First-principles data

[DFT-PBEsol] Ag2CO3 (P21/m, No. 11), under 12 GPa: Debye temperature (elastic) = 301.3 K
[DFT-PBEsol] CuPd (P-6m2, No. 187): near-Fermi-level density of states (DOS, window half-width ≈ 0.2 eV) = 0.474 states/eV per atom, avg. Fermi velocity v_F = 6.258 10⁵ m/s, Hill shear modulus = 63.93 GPa, isotropic Young's modulus in the Voigt–Reuss–Hill (VRH) scheme = 171.9 GPa, C11 = 284.0 GPa, C12 = 141.0 GPa